formula & symmetry & theory & result \\
\hline
orthorhombic Mn$_{3}$Ni$_{4}$Ge$_{4}$ & Immm & r2SCAN & ⟨V$_{Bader}$⟩(Mn) 12.0 Å^3; ⟨V$_{Bader}$⟩(Ni) 12.4 Å^3; ⟨V$_{Bader}$⟩(Ge) 16.3 Å^3 \\
orthorhombic In$_{3}$Ga$_{4}$Sn$_{4}$ & Amm2 & r2SCAN & ⟨V$_{Bader}$⟩(In) 24.7 Å^3; ⟨V$_{Bader}$⟩(Ga) 20.3 Å^3; ⟨V$_{Bader}$⟩(Sn) 27.4 Å^3 \\
Fr2LiAsS4 & Cmc21 & r2SCAN+rVV10 & ⟨V$_{Bader}$⟩(Fr) 42.7 Å^3; ⟨V$_{Bader}$⟩(Li) 3.7 Å^3; ⟨V$_{Bader}$⟩(As) 14.4 Å^3; ⟨V$_{Bader}$⟩(S) 35.2 Å^3 \\
La2ScIn3 & P4/mmm & r2SCAN & ⟨V$_{Bader}$⟩(La) 26.1 Å^3; ⟨V$_{Bader}$⟩(Sc) 13.9 Å^3; ⟨V$_{Bader}$⟩(In) 33.8 Å^3 \\
C28H26N4NiS4 & P-1 & r2SCAN+rVV10 & ⟨V$_{Bader}$⟩(N) 13.7 Å^3; ⟨V$_{Bader}$⟩(H) 6.4 Å^3; ⟨V$_{Bader}$⟩(Ni) 12.7 Å^3; ⟨V$_{Bader}$⟩(C) 10.1 Å^3; ⟨V$_{Bader}$⟩(S) 27.9 Å^3 \\
monoclinic Ba$_{5}$IrAu$_{2}$ & C2/c & r2SCAN & ⟨V$_{Bader}$⟩(Ba) 35.6 Å^3; ⟨V$_{Bader}$⟩(Ir) 41.1 Å^3; ⟨V$_{Bader}$⟩(Au) 48.5 Å^3 \\
hexagonal Sc$_{3}$Ir$_{2}$In$_{4}$ & P$\bar{6}$ & r2SCAN & ⟨V$_{Bader}$⟩(Sc) 11.7 Å^3; ⟨V$_{Bader}$⟩(Ir) 26.2 Å^3; ⟨V$_{Bader}$⟩(In) 23.2 Å^3 \\
Cu2Ga2Se7Cl8 & C2/c & r2SCAN+rVV10 & ⟨V$_{Bader}$⟩(Cu) 14.2 Å^3; ⟨V$_{Bader}$⟩(Ga) 10.8 Å^3; ⟨V$_{Bader}$⟩(Se) 28.4 Å^3; ⟨V$_{Bader}$⟩(Cl) 31.7 Å^3 \\
Sr3Au8In3 & C2/m & r2SCAN & ⟨V$_{Bader}$⟩(Sr) 19.1 Å^3; ⟨V$_{Bader}$⟩(Au) 26.5 Å^3; ⟨V$_{Bader}$⟩(In) 20.7 Å^3 \\
cubic YbO & Fm$\bar{3}$m & r2SCAN & ⟨V$_{Bader}$⟩(Yb) 14.1 Å^3; ⟨V$_{Bader}$⟩(O) 13.1 Å^3 \\
trigonal K$_{3}$Sc(BO$_{3}$)$_{2}$ & P$\bar{3}$m1 & r2SCAN & ⟨V$_{Bader}$⟩(K) 19.1 Å^3; ⟨V$_{Bader}$⟩(Sc) 8.5 Å^3; ⟨V$_{Bader}$⟩(B) 1.7 Å^3; ⟨V$_{Bader}$⟩(O) 16.1 Å^3 \\
tetragonal MoO(AsO$_{4}$) & P4/n & r2SCAN+U+rVV10 & ⟨V$_{Bader}$⟩(Mo) 9.9 Å^3; ⟨V$_{Bader}$⟩(As) 7.4 Å^3; ⟨V$_{Bader}$⟩(O) 13.2 Å^3 \\
monoclinic K$_{2}$Cr$_{2}$TiTe$_{6}$ & C2/m & r2SCAN+rVV10 & ⟨V$_{Bader}$⟩(K) 23.1 Å^3; ⟨V$_{Bader}$⟩(Cr) 12.3 Å^3; ⟨V$_{Bader}$⟩(Ti) 11.1 Å^3; ⟨V$_{Bader}$⟩(Te) 42.1 Å^3 \\
trigonal Mg$_{6}$Ag$_{10}$Ga & P$\bar{3}$1m & r2SCAN & ⟨V$_{Bader}$⟩(Mg) 6.2 Å^3; ⟨V$_{Bader}$⟩(Ag) 24.6 Å^3; ⟨V$_{Bader}$⟩(Ga) 25.1 Å^3 \\
BaInGa2 & Pnma & r2SCAN & ⟨V$_{Bader}$⟩(Ba) 28.8 Å^3; ⟨V$_{Bader}$⟩(In) 28.2 Å^3; ⟨V$_{Bader}$⟩(Ga) 25.6 Å^3 \\
tetragonal YScMg$_{6}$ & P4/mmm & r2SCAN & ⟨V$_{Bader}$⟩(Y) 23.2 Å^3; ⟨V$_{Bader}$⟩(Sc) 19.1 Å^3; ⟨V$_{Bader}$⟩(Mg) 25.1 Å^3 \\
V12ZnGa3 & Pmmm & r2SCAN & ⟨V$_{Bader}$⟩(V) 12.3 Å^3; ⟨V$_{Bader}$⟩(Zn) 16.1 Å^3; ⟨V$_{Bader}$⟩(Ga) 17.1 Å^3 \\
orthorhombic Zr$_{2}$TaIr$_{3}$ & Immm & r2SCAN & ⟨V$_{Bader}$⟩(Zr) 13.1 Å^3; ⟨V$_{Bader}$⟩(Ta) 12.2 Å^3; ⟨V$_{Bader}$⟩(Ir) 22.9 Å^3 \\
HfFeCo & Imma & r2SCAN & ⟨V$_{Bader}$⟩(Hf) 14.0 Å^3; ⟨V$_{Bader}$⟩(Fe) 13.7 Å^3; ⟨V$_{Bader}$⟩(Co) 14.5 Å^3 \\
tetragonal Ag$_{2}$S & P4/nmm & r2SCAN & ⟨V$_{Bader}$⟩(Ag) 22.0 Å^3; ⟨V$_{Bader}$⟩(S) 23.7 Å^3 \\
monoclinic Sr$_{5}$Zn$_{2}$Sn$_{5}$ & C2/m & r2SCAN & ⟨V$_{Bader}$⟩(Sr) 21.7 Å^3; ⟨V$_{Bader}$⟩(Zn) 23.5 Å^3; ⟨V$_{Bader}$⟩(Sn) 45.3 Å^3 \\
orthorhombic CdVO$_{3}$ & Pnma & r2SCAN+U & ⟨V$_{Bader}$⟩(Cd) 15.2 Å^3; ⟨V$_{Bader}$⟩(V) 7.9 Å^3; ⟨V$_{Bader}$⟩(O) 14.7 Å^3 \\
tetragonal Rb$_{2}$NaPdF$_{6}$ & I4/mmm & r2SCAN & ⟨V$_{Bader}$⟩(Rb) 24.1 Å^3; ⟨V$_{Bader}$⟩(Na) 7.6 Å^3; ⟨V$_{Bader}$⟩(Pd) 11.9 Å^3; ⟨V$_{Bader}$⟩(F) 14.8 Å^3 \\
tetragonal Nb$_{6}$FePd & I4/mmm & r2SCAN & ⟨V$_{Bader}$⟩(Nb) 16.7 Å^3; ⟨V$_{Bader}$⟩(Fe) 15.8 Å^3; ⟨V$_{Bader}$⟩(Pd) 19.8 Å^3 \\
V4Ir5Ga & P4/mmm & r2SCAN & ⟨V$_{Bader}$⟩(V) 9.1 Å^3; ⟨V$_{Bader}$⟩(Ir) 18.2 Å^3; ⟨V$_{Bader}$⟩(Ga) 10.2 Å^3 \\
monoclinic Ga$_{8}$Al$_{3}$ & C2/m & r2SCAN & ⟨V$_{Bader}$⟩(Ga) 18.1 Å^3; ⟨V$_{Bader}$⟩(Al) 14.3 Å^3 \\
cubic Ba$_{4}$Ga$_{6}$O$_{12}$S & I$\bar{4}$3m & r2SCAN & ⟨V$_{Bader}$⟩(Ba) 28.8 Å^3; ⟨V$_{Bader}$⟩(Ga) 9.5 Å^3; ⟨V$_{Bader}$⟩(O) 18.5 Å^3; ⟨V$_{Bader}$⟩(S) 51.6 Å^3 \\
orthorhombic Y$_{2}$Au$_{4}$Zn$_{3}$ & Cmce & r2SCAN & ⟨V$_{Bader}$⟩(Y) 15.5 Å^3; ⟨V$_{Bader}$⟩(Au) 24.8 Å^3; ⟨V$_{Bader}$⟩(Zn) 13.7 Å^3 \\
YMgAu4Ga2 & R-3m & r2SCAN & ⟨V$_{Bader}$⟩(Y) 15.1 Å^3; ⟨V$_{Bader}$⟩(Mg) 5.3 Å^3; ⟨V$_{Bader}$⟩(Au) 24.6 Å^3; ⟨V$_{Bader}$⟩(Ga) 15.1 Å^3 \\
hilgardite-type Pb$_{2}$B$_{5}$O$_{9}$Br & - & r2SCAN & ⟨V$_{Bader}$⟩(Pb) 22.0 Å^3; ⟨V$_{Bader}$⟩(B) 1.3 Å^3; ⟨V$_{Bader}$⟩(O) 14.1 Å^3; ⟨V$_{Bader}$⟩(Br) 35.0 Å^3 \\
Pd8PtSb2 & Immm & r2SCAN & ⟨V$_{Bader}$⟩(Pd) 16.2 Å^3; ⟨V$_{Bader}$⟩(Pt) 17.7 Å^3; ⟨V$_{Bader}$⟩(Sb) 16.8 Å^3 \\
MgRhSn & P-62m & r2SCAN & ⟨V$_{Bader}$⟩(Mg) 5.9 Å^3; ⟨V$_{Bader}$⟩(Rh) 25.2 Å^3; ⟨V$_{Bader}$⟩(Sn) 22.9 Å^3 \\